DFT results

According to r²SCAN, Sn₆CdZnTe₈ [I4/mmm] (remark: doubtful: the cell and its end members may not have kept one structure) has an energy of mixing from CdSn3Te4 and ZnSn3Te4 in the P4/mmm structure of -0.244 meV/atom.